DFT results

HSE06 ΔSCF on r2SCAN+rVV10 geometries predicts that a surface O atom (bonded to 4 Mg, and to Al of the adsorbate; 0.4 Å above the adsorbate-free surface's top heavy atom) beside intact adsorbed AlCl3 on bare (100) face of MgO (surface concentration Γ = 0.71 nm⁻²) (remark: its lab check passed, but had no case like this) has an O 1s binding energy (referenced to the vacuum level of the adsorbate-free surface, calibrated to one measured line) of 535.09 eV and an O 1s core-level shift with respect to the substrate line of 1.40 eV.

r2SCAN ΔSCF on r2SCAN+rVV10 geometries predicts that a surface O atom (bonded to 2 Hf, and to Si of the adsorbate; 0.1 Å above the adsorbate-free surface's top heavy atom) beside reacted trisilylamine (split into SiH3 (on O) and H6NSi2 (on Hf)) on pristine monoclinic HfO₂(1̄11) (surface concentration Γ = 0.76 nm⁻²) (remark: its lab check passed, but had no case like this; other products may be lower) has an O 1s binding energy (referenced to the vacuum level of the adsorbate-free surface, calibrated to one measured line) of 536.61 eV, an O 1s core-level shift with respect to the substrate line of 1.13 eV, an initial-state contribution to the O 1s core-level shift relative to the substrate peak of 0.39 eV and an O 1s final-state shift vs. the substrate line of 0.74 eV.

LAK ΔSCF on r2SCAN geometries predicts that an O atom (bonded to 2 Zr at 2.10 to 2.13 Å and 2 Hf at 2.15 to 2.35 Å; 4.4 Å into the orthorhombic Hf0.5Zr0.5O2 from the electrode's outer plane that the polarization points away from) in a stack of orthorhombic-phase Hf₀.₅Zr₀.₅O₂ layer contacted on both sides by tungsten (001) (remark: atoms' shifts narrowly missed their lab check; one small model of the interface; the oxide's binding energies are probably too high) has an O 1s BE (vs. EF, calibrated to one measured line) of 531.59 eV.

PBEsol ΔSCF on r2SCAN+rVV10 geometries predicts that a surface O atom (bonded to 3 Al; accepting an H bond from O; 2.9 Å below the adsorbate-free surface's top heavy atom) beside intact adsorbed InMe3 on a-Al₂O₃ (7.2 OH/nm²) (surface concentration Γ = 0.90 nm⁻²) (remark: its lab check passed, but had no case like this; one small patch, and a learned potential made the glass; the surface is metastable, as it has a lower form; at best metastable, as a reacted form is lower; a bond of the surface opens) has an O 1s binding energy (referenced to the vacuum level of the adsorbate-free surface, calibrated to one measured line) of 536.10 eV and an O 1s core-level shift with respect to the substrate line of 0.05 eV.

HSE06 ΔSCF on r2SCAN+rVV10 geometries gives a surface O atom (bonded to 2 Si; 2.7 Å below the surface's top heavy atom; one of 4 alike) of α-cristobalite SiO2(101) with 2.4 OSiMe3 and 2.4 OH per nm² (remark: its lab check passed, but had no case like this; one of several forms of this termination) an EB(O 1s) (E_vac = 0, calibrated to one experimental line) of 536.67 eV and an O 1s core-level shift with respect to the substrate line of -0.56 eV.

HSE06 ΔSCF on r2SCAN+rVV10 geometries gives an O atom (bonded to C and Ta; one of 5 alike) of gaseous pentamethoxotantalum (Ta(OMe)5) (free molecule) (remark: its lab check passed, but lacked some of these elements) an EB(O 1s) (E_vac = 0, calibrated to one experimental line) of 537.00 eV and an oxygen 1s core-electron binding energy shift (ΔCEBE) from O bonded to 2 H in gaseous H₂O of -2.90 eV.

PBEsol ΔSCF on r2SCAN geometries predicts that an O atom (bonded to 3 Al at 1.85 to 2.10 Å and 1 W at 2.11 Å; 2.1 Å into the amorphous Al2O3 from the electrode's outer plane) in a stack of amorphous Al₂O₃ sandwiched between W(110) electrodes with 6.2 additional O atoms/nm² (remark: atoms' shifts narrowly missed their lab check; one small model of the interface; the stack has a lower, rebuilt form; the oxide's binding energies are probably too high) has an O 1s BE (vs. EF, calibrated to one measured line) of 531.27 eV.

r2SCAN ΔSCF on r2SCAN+rVV10 geometries gives an O atom (bonded to C and Si) of intact adsorbed Si(OEt)4 on pristine CoSi₂(111) terminated by a complete Si–Co–Si triple layer (surface concentration Γ = 0.91 nm⁻²) (remark: its lab check passed, but had no case like this; the hole is probably overscreened in this small cell) an O 1s BE (vs. EF, one-point calibration to experiment) of 532.43 eV.

HSE06 ΔSCF on r2SCAN+rVV10 geometries gives an O atom (in ClMoO2; bonded to Mo; accepting an H bond from O; one of 2 alike) of the adsorbed product of the step O-H* + MoO2Cl2 → O-MoO2Cl* + HCl on Si0.5Ge0.5(100), with OH on each dimer's Si and H on its Ge, on alternate sides of the row (coverage 0.82 per nm²) (remark: its lab check passed, but had no case like this; one random arrangement of the alloy; the product may have lower forms; less sure, as electrons probably drifted into a level that the hole pulls down) an O 1s binding energy (referenced to the vacuum level of the adsorbate-free surface, calibrated to one measured line) of 535.66 eV.

RPBE ΔSCF on r2SCAN+rVV10 geometries predicts that an O atom (bonded to Mo, and to 3 Mo of the surface) of intact adsorbed MoO2Cl2 on Mo(110) surface with a 1/2 ML (2×1) oxygen overlayer in threefold sites (surface concentration Γ = 0.89 nm⁻²) (remark: its lab check passed, but had no case like this; partly dissociated, with a bond stretched by over 18%) has an O 1s BE (vs. EF, one-point calibration to experiment) of 530.77 eV.

PBEsol ΔSCF on r2SCAN+rVV10 geometries gives an O atom (bonded to C, and to Ir of the surface) of intact adsorbed acetic acid on uncovered (111) face of iridium (surface concentration Γ = 0.98 nm⁻²) an O 1s BE (vs. EF, one-point calibration to experiment) of 532.16 eV.

r2SCAN ΔSCF gives an O atom (bonded to 3 Al at 1.75 to 1.97 Å; 5.5 Å into the amorphous Al2O3 from the electrode's outer plane) in a stack of amorphous Al₂O₃ film with TiN(001) top and bottom electrodes and 5.2 × 10¹⁴ cm⁻² of extra oxygen (remark: atoms' shifts narrowly missed their lab check; one small model of the interface; the stack has a lower, rebuilt form; the oxide's binding energies are probably too high) an O 1s BE (vs. EF, calibrated to one measured line) of 531.55 eV.

PBEsol ΔSCF on HSE06 geometries gives the mean line of the regular O atoms inside the amorphous HfO2 in a stack of a-HfO₂ on a-InGaZn₄O₇ (remark: one small model of the interface; includes this model's interface dipole) an O 1s photoelectron binding energy Eb (from the a-InGaZn₄O₇ valence-band top, scale anchored to one experimental line) of 528.55 eV.

PBEsol ΔSCF on r2SCAN+rVV10 geometries predicts that a surface O atom (bonded to Ga and In, and to Ti of the adsorbate; 0.4 Å below the adsorbate-free surface's top heavy atom) beside the adsorbed product of the step O-H* + Ti(NMe2)4 → O-Ti(NMe2)3* + HNMe2 on a-InGaZnO₄ (6.9 OH/nm²) (surface concentration Γ = 0.86 nm⁻²) (remark: its lab check passed, but had no case like this; one small patch, and a learned potential made the glass; the surface is metastable, as it has a lower form; the product may have lower forms) has an O 1s binding energy (referenced to the vacuum level of the adsorbate-free surface, calibrated to one measured line) of 534.94 eV and an O 1s core-level shift with respect to the substrate line of 0.30 eV.

r2SCAN ΔSCF on r2SCAN+rVV10 geometries gives a surface O atom (bonded to Ti, and to Hf of the adsorbate; accepting an H bond from O; 0.1 Å above the adsorbate-free surface's top heavy atom) beside reacted Hf(NMe2)4 (turned into C8H25HfN4 (with H from the slab, on O and Ti)) on hydroxylated anatase TiO₂(001) surface (4.7 terminal OH/nm²) (surface concentration Γ = 0.78 nm⁻²) (remark: its lab check passed, but had no case like this; the real surface's full reconstruction is left out; other products may be lower) an O 1s binding energy (referenced to the vacuum level of the adsorbate-free surface, calibrated to one measured line) of 535.46 eV, an O 1s core-level shift with respect to the substrate line of -0.19 eV, an initial-state contribution to the O 1s core-level shift relative to the substrate peak of -0.44 eV and an O 1s final-state shift vs. the substrate line of 0.25 eV.

r2SCAN ΔSCF on r2SCAN+rVV10 geometries gives a surface O atom (bonded to Si, and to Zr of the adsorbate; 0.1 Å above the adsorbate-free surface's top heavy atom) beside reacted ZrCp(NMe2)3 (turned into C11H24N3Zr (with H from the slab, on O)) on Si(100)-(2×1) with one OH and one H coadsorbed on each dimer in a non-alternating arrangement along the row (surface concentration Γ = 0.85 nm⁻²) (remark: its lab check passed, but had no case like this; other products may be lower) an O 1s binding energy (referenced to the vacuum level of the adsorbate-free surface, calibrated to one measured line) of 534.73 eV.

PBEsol ΔSCF on r2SCAN+rVV10 geometries predicts that an O atom (in C8H8O2Ru; bonded to C; one of 2 alike) of the adsorbed product of the step Ru(chd)(CO)3 → Ru(chd)(CO)2* + CO (chd = 1,3-cyclohexadiene) on β-Si₃N₄(0001) (6.0 NH₂/nm², 6.0 NH/nm²) (surface concentration Γ = 0.67 nm⁻²) (remark: its lab check passed, but had no case like this; the product may have lower forms) has an O 1s binding energy (referenced to the vacuum level of the adsorbate-free surface, calibrated to one measured line) of 536.75 eV.

PBEsol ΔSCF on r2SCAN+rVV10 geometries gives a surface O atom (bonded to 3 Ti; accepting an H bond from N; 0.1 Å below the adsorbate-free surface's top heavy atom) beside reacted HNMe2 (turned into C2H8N (with H from the slab, with no bond to the surface)) on (111) face of TiN with a full O adlayer, one-third H-capped, occupying the positions of the missing next N layer (surface concentration Γ = 1.08 nm⁻²) (remark: its lab check passed, but had no case like this; an idealized termination; other products may be lower; the hole is probably overscreened in this small cell) an O 1s BE (vs. EF, one-point calibration to experiment) of 530.46 eV.

r2SCAN ΔSCF on r2SCAN+rVV10 geometries gives an O atom (bonded to W, and to Si of the surface) of intact adsorbed WOCl4 on clean NiSi(010) slab (Miller indices referred to the Pnma cell with b shortest) (surface concentration Γ = 0.89 nm⁻²) (remark: its lab check passed, but had no case like this; the thin slab distorts; the surface is metastable, as it has a lower form; at best metastable, as a reacted form is lower) an O 1s BE (vs. EF, one-point calibration to experiment) of 531.01 eV.

HSE06 ΔSCF on r2SCAN+rVV10 geometries gives hydroxyl-terminated monoclinic ZrO₂ (1̄11) (terminal OH: 2.3 nm⁻², bridging OH: 2.3 nm⁻², H₂O: 2.3 nm⁻²) (remark: its lab check passed, but had no case like this) a vacuum-referenced O 1s XPS binding energy of the interior component at a depth of roughly 5 Å (calibrated to a single measured peak) of 534.50 eV.

RPBE ΔSCF on r2SCAN+rVV10 geometries gives an O atom (bonded to N) of intact adsorbed NO on (2×2)-O/Ru(0001) (0.25 ML, hcp hollow) (surface concentration Γ = 0.99 nm⁻²) an O 1s BE (vs. EF, one-point calibration to experiment) of 532.22 eV.

r2SCAN ΔSCF predicts that an O atom (bonded to 3 Hf at 2.04 to 2.27 Å; 3.5 Å into the amorphous HfO2 from the electrode's outer plane) in a stack of W(110)/a-HfO₂/W(110) (remark: atoms' shifts narrowly missed their lab check; one small model of the interface; the stack has a lower, rebuilt form; the oxide's binding energies are probably too high) has an O 1s BE (vs. EF, calibrated to one measured line) of 530.93 eV.